Calculated properties

tetragonal Ac2PtN2 [I4/mmm, #139] by r²SCAN -> nitrogen 2p occupation number per atom 3.9, VBM-referenced center of mass of the occupied N 2p partial DOS -2.29 eV
trigonal La3N2Se [P-3m1, #164] by r²SCAN -> lanthanum 5d occupation number per atom 1.6, occupied La 5d band center relative to the Fermi level -2.76 eV, lanthanum 4f occupation number per atom 0.2, occupied La 4f band center relative to the Fermi level -2.61 eV, nitrogen 2p occupation number per atom 4.0, occupied N 2p band center relative to the Fermi level -2.71 eV
tetragonal Sr2MgIr4Sb3 [P-4m2, #115] by r²SCAN -> iridium 5d occupation number per atom 8.4, occupied Ir 5d band center relative to the Fermi level -2.70 eV, antimony 5s occupation number per atom 1.6, occupied Sb 5s band center relative to the Fermi level -10.53 eV, antimony 5p occupation number per atom 3.6, occupied Sb 5p band center relative to the Fermi level -4.32 eV
tetragonal Ta2FeB2 [P4/mbm, #127] by r²SCAN -> tantalum 5d occupation number per atom 4.0, occupied Ta 5d band center relative to the Fermi level -3.31 eV, iron 3d occupation number per atom 6.7, occupied Fe 3d band center relative to the Fermi level -2.45 eV, boron 2p occupation number per atom 2.7, occupied B 2p band center relative to the Fermi level -4.16 eV